Computed values

When a stack of WSe2, MoSe2 and WSe2 (bottom to top) in AbA CaC AbA stacking (sites lettered from the bottom, anions in capitals, strained to a common lattice) is calculated with optB86b-vdW (remark: not checked against measurements; sensitive to the choice of valence shells), the areal binding energy per interlayer interface is 24.82 meV/Å^2. When the reaction B(C2H5)3(g) → B(C2H5)2* + C2H5* (dissociative adsorption; B(C2H5)2 goes to the In adatom and C2H5 to the In rest atom) at an adatom and the nearest rest atom (bare In and bare In) on clean InN(0001)-(2×2) surface with In adatoms (1.30 nm² simulation cell) is calculated with r2SCAN+rVV10 (remark: this method missed its lab check on barriers; the path was followed in a higher electronic state), the E$_{TS}$ relative to separated reactants is 0.35 eV and the barrier for the reverse reaction is 0.30 eV. We ran DFT-r2SCAN on an O atom (bonded to 2 In and 1 Zn; 3.90 Å from the defect) at an O vacancy with one H 2.6 Å away (charge -1; as H on metal; the missing O was bonded to 2 In and 1 Zn; the metals nearest to the vacant site are Zn at 1.7 Å, In at 1.7 Å, In at 1.9 Å, In at 3.2 Å and Zn at 3.7 Å) in amorphous In-Zn oxide (In:Zn = 1:2) (remark: such values missed their lab check; a learned potential made the glass; metals trap two of the electrons, and in HSE06 such forms are almost never as stable as charge +1) and found that its NQCC C_Q for ¹⁷O is 3.02 MHz and its η (EFG) is 0.79. We ran r2SCAN+rVV10//rev-vdW-DF2 on the reaction Ru(EtCp)2* + O* → Ru(EtCp)* + cyclo[C(CH2CH3)(O)CHCHCHCH]* on Ru(10-15) precovered with 5.9 O per nm² (periodic surface cell of 1.69 square nanometres) (remark: the same calculation in rev-vdW-DF2 missed its lab check on clean surfaces' barriers; the layer rearranges into a higher form than its reference, and a lower one may exist; the search may have missed a lower arrangement of the layer; only an estimate, as no saddle converged; the clean surface's cell may differ in width; the clean surface's value is doubtful) and found that its change in transition-state energy from the clean surface, with both energies relative to the gas is 2.91 eV. We ran RPBE-D3(0) on r2SCAN+rVV10 geometries on one NO molecule on free-standing trigonal-prismatic (1H) monolayer MoS$_{2}$ with a vacancy cluster of one Mo and all six surrounding S (dissociative adsorption, chemisorbed) (remark: one such state, which may not be the lowest) and found that its net magnetic moment is 1 Bohr magnetons. We ran DFT-r2SCAN on an O atom (bonded to 1 In and 2 Ga; 2.74 Å from the defect) at an O vacancy with one H 2.4 Å away (charge -1; as H on metal; the missing O was bonded to 1 Ga and 2 Zn; the metals nearest to the vacant site are Zn at 1.5 Å, Ga at 1.6 Å, Zn at 1.6 Å, Zn at 3.5 Å and Ga at 3.6 Å) in amorphous InGaZnO4 of low density (5.24 g/cm³) (remark: such values missed their lab check; a learned potential made the glass; metals trap two of the electrons, and in HSE06 such forms are almost never as stable as charge +1) and found that its NQCC C_Q for ¹⁷O is 5.65 MHz and its η (EFG) is 0.73. We ran ωB97X-D3(BJ) on the reactant complex of the gas-phase abstraction Ru(C2H5)Cp(CO)2 + O → Ru(C2H4)Cp(CO)2 + OH (triplet) and found that its scissile C–H bond distance is 1.10 angstrom, its Mayer bond order (MBO) of the C–H bond cleaved during the reaction is 0.97, its d(O–H) for the bond formed by the reaction is 5.28 angstrom and its bond order (Mayer) of the O–H bond formed on going from reactants to products is 0.00. We ran PBEsol on r2SCAN+rVV10 geometries on a free-standing (001) film of 6 cation layers cut from polar orthorhombic (Pca21) HfO2 (polar axis c, with 2 HF taken up on each face per 26 Å² cell, faces named by its polarization as cut) (remark: not checked against measurements; the film left that phase as it relaxed, and what it became depends on the search; sensitive to the arrangement of H) and found that its vacuum-level shift on going from the negatively to the positively polarised face is 0.00 eV. When F on O's site next to interstitial H in alpha-quartz GeO2 (P3121) (charge +1, spin 1/2, about C1 symmetry, nucleus: O with 2 Ge at 1.76 Å, 1.76 Å from the atom with the most spin) is calculated with DD-PBE0 on HSE06 geometries (remark: this charge is never the stable one), the ¹⁷O Fermi contact term is -58.0 MHz, the uniaxial hyperfine constant b of the oxygen-17 nucleus (A∥ = a + 2b) is -19.5 MHz, the ¹⁷O quadrupole coupling constant is -6.62 MHz and the local spin population from Voronoi analysis is 0.108 electrons. When the band of the bend of OH bonded to Si (the higher in wavenumber of 2 such; one mode per cell) at the reacting site after the step O-HfBr3* + NH3 → O-HfBr2(NH2)* + HBr (earlier: HfBr4 binds at O-H and loses Br as HBr) on hydroxylated (101) face of α-cristobalite SiO$_{2}$ with 4.9 OH nm⁻² present as single silanols (slab model with a cell area of 1.6 nm²) is calculated with DFT-PBEsol (remark: such values missed their lab check in r2SCAN+rVV10; another conformer than in r2SCAN+rVV10; the product may have lower forms), the harmonic frequency ω is 1184 cm-1. We ran r2SCAN-D4/SMD//B3LYP-D4 on H2O2-mediated Al-N cleavage of cluster AlCl2(H2O)-NHAl(OH)2(H2O) (modelling AlN) in aqueous solution, O-O bond kept (1 M etchant, 3 more waters treated explicitly, bond from the metal to the incoming group forms first) (remark: this method missed its lab check; the change with temperature is unreliable; the metal has fewer neighbors than in many solids, so may react far more easily than its film; the metal may hold too few waters; ωB97M-V's barriers on metals are below measured ones; forms with a further bridge, which can be much lower, were left out) and found that its log10 of the pseudo-first-order Eyring rate constant per bond in s⁻¹ at 80 °C and 1 mol/L etchant is 1.4. When the H$_{i}$–V$_{N}$ complex in beta-Si$_{3}$N$_{4}$ (N site, CN = 3 (Si), d$_{avg}$ = 1.73 Å, M = 1 μB (q = +1), 0 μB (q = 0), metastable at q = +1) is calculated with HISS (remark: one charge is never the lowest (negative U); such values missed their lab check), the vertical optical emission energy, conduction band to defect, charge +1 before capture is 3.42 eV and the E$_{opt}$ (vertical), hole photoionization to the valence band from charge +1 is 3.21 eV. When the dissociation of adsorbed OCHCHCO into adsorbed OCCHCO and H on Rh(100) is calculated with harmonic transition-state theory on optB88-vdW//rev-vdW-DF2 (remark: the same calculation in rev-vdW-DF2 missed its lab check on barriers), the log10 of the forward rate constant in s⁻¹ at 200 °C is 7.2, the log10 of the forward rate constant in s⁻¹ at 300 °C is 8.3, the log10 of the forward rate constant in s⁻¹ at 400 °C is 9.2, the log10 of the backward rate constant in site⁻¹ s⁻¹ at 300 °C and unit coverages is 7.9 and the base-10 logarithm of the reactive sticking coefficient at 300 °C is 0.0. We ran r2SCAN+rVV10 on the Pt(111)/w-AlN(0001)/Pt(111) capacitor in short circuit (8 cation planes thick, fcc Pt strained to fit the film, abrupt single-domain model, with 2/3 N added for each outermost cation at its top interface, polarized away from the top interface) (remark: not checked against measurements) and found that its average out-of-plane polar cation–anion displacement in the bulk is 0.59 angstrom. We ran DFT-r2SCAN on an O atom (bonded to 4 Zn; 3.87 Å from the defect) at an O vacancy (charge 0; the missing O was bonded to 1 In and 3 Zn; nearest metals In at 1.7 Å, Zn at 1.8 Å, Zn at 2.1 Å, Zn at 2.5 Å and In at 3.3 Å) in amorphous In-Zn mixed oxide with a molar In-to-Zn ratio of 1:3 (remark: such values missed their lab check; a learned potential made the glass; it may ionize in a larger cell) and found that its NQCC C_Q for ¹⁷O is 3.74 MHz and its η (EFG) is 0.26. We ran harmonic transition-state theory on RPBE//rev-vdW-DF2 on the surface reaction CH$_{3}$CH(CH$_{3}$)OH* → CH$_{3}$CH(CH$_{3}$)O* + H* over Ir(111) in the presence of 3.1 adsorbed acac groups per nm² (1.61 nm² cell, acac: acetylacetonate) (remark: the layer has a lower arrangement that the search missed; the search may have missed a lower arrangement of the layer; may be too fast, as any rise to the separated fragments isn't counted) and found that its decadic logarithm of the reactive sticking coefficient at 300 °C in the absence of blocking by the layer is -26.8.